Simulation summary

When unstrained ZrO2 (phase not stated) is measured, the electronic permittivity is 4.8 (refractive index squared) and the refractive index is 2.2 (average index). According to PBEsol+D3(BJ), ZrO2 in Pca21 (+3% biaxial strain in the (100) plane, other dimensions held) has a mean clamped-ion dielectric constant of 5.556 and a static refractive index n(0) averaged over directions of 2.357.
At the DFT-PBEsol level, ZrTiCo2Sb2 in P-4m2 (remark: doubtful) shows a mean clamped-ion dielectric constant of 19.22 and a static refractive index n(0) averaged over directions of 4.385.
When unstrained RbBr (Fm-3m) is measured, the refractive index is 1.56 (at 488 nm). When unstrained RbBr (phase not stated) is measured, the electronic permittivity is 2.34 (squared refractive index extrapolated from visible to infinite wavelength). According to PBEsol+D3(BJ), RbBr (rubidium bromide) in Pm-3m ((001) in-plane biaxial strain of +2%, no out-of-plane cell relaxation) has a mean clamped-ion dielectric constant of 3.050, a static refractive index n(0) averaged over directions of 1.746 and a signed birefringence (n<sub>ε</sub> − n<sub>ω</sub>) of -0.003.
According to DFT-r2SCAN, ThTi<sub>2</sub>O<sub>6</sub> (thorium titanate) in C2/c has a mean clamped-ion dielectric constant of 5.240 and a static refractive index n(0) averaged over directions of 2.289.